Simulation summary

Compound; Space group; Case; Theory; Remark; Result
thallium holmium selenide (TlHoSe2); R-3m; free carriers (electrons); HSE; -; "Seebeck coefficient at 900 K (doping 1e+18 per cm³) -760 μV/K; Seebeck coefficient at 900 K (doping 1e+19 per cm³) -561 μV/K; Seebeck coefficient at 900 K (doping 1e+20 per cm³) -365 μV/K; Seebeck coefficient at 900 K (doping 1e+21 per cm³) -180 μV/K"
barium platinum sulfide (Ba6PtS); R-3; -; r²SCAN; -; states at the Fermi level 0.39 per eV per atom
Y-Mg-Pd compound YMgPd; P-62m; neutral Y vacancy, Y-rich; r²SCAN; ends as Mg on Y's site beside a vacancy of Mg; formation energy 2.15 eV
Co14NiIr; P4/mmm; 193Ir Mössbauer spectrum; r²SCAN; -; quadrupole splitting (Ir) 0.14 mm/s
Sr-Ru-Zn compound Sr2RuZn6; P-3m1; -; r²SCAN; -; elastic constant (C14) 7.3 GPa
Ir-Zn-In compound Ir2ZnIn2; C2/c; 193Ir Mössbauer spectrum; r²SCAN; -; "quadrupole splitting (Ir) -5.03 mm/s; field gradient Vzz (Ir) -32.6 ×10²¹ V/m²; field gradient's asymmetry (Ir) 0.09"
pyrochlore Pb2Ir2O7; -; 193Ir Mössbauer spectrum; r²SCAN; -; "quadrupole splitting (Ir) -0.38 mm/s; field gradient Vzz (Ir) -2.47 ×10²¹ V/m²; field gradient's asymmetry (Ir) 0.00"
AlAsO4 (01-12)/InNbO4 (010) heterojunction; -; -; r2SCAN+rVV10 with HSE06 band edges; this method missed its lab check; valence offset (film less substrate) -0.08 eV
Ca-Ir-Pd compound Ca8IrPd2; Cm; 193Ir Mössbauer spectrum; r²SCAN; -; "quadrupole splitting (Ir) -1.00 mm/s; field gradient Vzz (Ir) -6.46 ×10²¹ V/m²; field gradient's asymmetry (Ir) 0.11"
Pd-Au compound Pd3Au; Pmmn; -; r²SCAN; -; "field gradient Vzz (Au) -1.01 ×10²¹ V/m²; field gradient's asymmetry (Au) 0.96; quadrupole coupling size (Au) 13.4 MHz; highest NQR line (Au) 7.65 MHz"
platinum gold sulfide (Pt2AuS4); P2/m; 197Au Mössbauer spectrum; r²SCAN; -; "quadrupole splitting (Au) -2.78 mm/s; field gradient Vzz (Au) -23.8 ×10²¹ V/m²; field gradient's asymmetry (Au) 0.80"
amorphous Fe72Si12Zr11Ga5; -; -; r²SCAN; "a learned potential made the glass; the density missed its lab check"; "Young's modulus 123.292 GPa; mean coordination by solid-angle shells 12.435; mean bond length by solid-angle shells 2.655 Å"
Ba-Pt-Zn compound Ba3Pt2Zn4; C2/m; -; r²SCAN; -; "field gradient Vzz (Pt) 18.0 ×10²¹ V/m²; field gradient's asymmetry (Pt) 0.94"
Sr-Mg-Zn compound Sr5Mg2Zn; Pbam; -; r²SCAN; -; "quadrupole coupling size (Zn) 9.09 MHz; highest NQR line (Zn) 2.66 MHz"
potassium phosphide (K2P3); Fmmm; free carriers (electrons); HSE06 with spin–orbit coupling; -; "Seebeck coefficient at 900 K (doping 1e+18 per cm³) -696 μV/K; Seebeck coefficient at 900 K (doping 1e+19 per cm³) -504 μV/K; Seebeck coefficient at 900 K (doping 1e+20 per cm³) -316 μV/K; Seebeck coefficient at 900 K (doping 1e+21 per cm³) -175 μV/K"
pyrochlore La2Hf2O7; Fd-3m; Nb on Hf's site; r2SCAN with HSE06 band edges; -; emission width at 300 K (hole capture at charge 0) 0.70 eV
barium aluminum oxide (Ba3AlO4); Pnma; -; r²SCAN; -; net magnetic moment 0.00 μB/atom
magnesium technetium fluoride (MgTcF6); P-31c; -; r2SCAN with spin–orbit coupling; -; "magnetic anisotropy constant -0.52 MJ/m³; magnetic anisotropy energy -0.32 meV per magnetic atom"
barium vanadium nitride (Ba4VN4); P-1; -; HSE06 with spin–orbit coupling; -; undoped Seebeck coefficient (900 K) -3 μV/K
SrRhPdSb2; P4/nmm; -; r²SCAN; -; elastic constant (C66) 27.2 GPa
lanthanum iron boride (LaFeB); P4/nmm; -; r2SCAN with spin–orbit coupling; -; "orbital moments (spins along c, La) -0.007 μB; orbital moments (spins along a, La) -0.009 μB"
potassium cobalt titanium sulfide (KCoTiS3); P21/m; -; r2SCAN shifted to the HSE06 gap; -; onset of direct absorption at 10 per μm 1.59 eV
amorphous B13Co27Fe60; -; -; r²SCAN; a learned potential made the glass; Young's modulus 156.108 GPa
Zr3Cu2Al; P4/mmm; -; r²SCAN; -; bulk over shear modulus 2.86
C13H10N4; Cc; -; r2SCAN+rVV10 shifted to the HSE06 gap; -; "direct absorption at 589 nm 1.4 per μm; efficiency of an ideal solar cell 0.5 μm thick by direct absorption 15.1 %"
PbFI on HfSe2; -; -; r2SCAN+rVV10 with HSE06 band edges; this method failed a lab check: barrier for holes; hole barrier from the lower sheet into the upper 1.006 eV
Sr3SF3; R-3; -; r2SCAN shifted to the HSE06 gap; -; direct absorption at 589 nm 24 per μm
Zr-Pd-Au compound Zr4PdAu; Cmmm; 197Au Mössbauer spectrum; r²SCAN; -; "quadrupole splitting (Au) -2.09 mm/s; field gradient Vzz (Au) -19.7 ×10²¹ V/m²; field gradient's asymmetry (Au) 0.08"
zinc beryllium selenide (Zn3BeSe4); P-43m; native Zn interstitial, in the growth that favours it most; r2SCAN with HSE06 band edges; -; formation energy with Fermi level in mid gap 2.12 eV
Ga2Si2O7; P21/c; vanadium on the Ga site, in the growth that favours it most; r2SCAN with HSE06 band edges; -; formation energy with Fermi level in mid gap 0.17 eV
TiTaAu; P4/nmm; -; r²SCAN; -; field gradient Vzz (Au) -18.1 ×10²¹ V/m²
lithium hexatitanate (Li2Ti6O13); C2/m; -; r²SCAN; -; vibrational entropy (50 K) 13 J/(mol K)